## interstitial H in amorphous InGaZnO4 (cooled at 3 K/ps), mean over sites
DFT-HSE06 results
remark: a learned potential made the glass; not checked against measurements; only 11 of 32 sites gave a value; in r2SCAN it would probably ionise first at some sites; a larger cell would probably lower r2SCAN's barrier at most sites
lowest activation energy for one-step transfer of H from metal to oxygen forming OH, charge -1: 1.16 eV